We ran HSE12s on substitutional Au on the Ag site (Au<sub>Ag</sub>) (next to 4 Ag, 5 Co and 3 Cu) in Cu<sub>3</sub>Ag<sub>2</sub>Co<sub>2</sub> (space group Cm, no. 8) (site fraction 1/10) and found that its density of states within about 0.4 eV of the Fermi level is 0.223 states/eV per atom.
When substitutional Ta on the Hf site (Ta<sub>Hf</sub>) in CdI2-type hafnium ditelluride (site fraction 1/9) is calculated with LDA, the density of states within about 0.4 eV of the Fermi level is 0.349 states/eV per atom.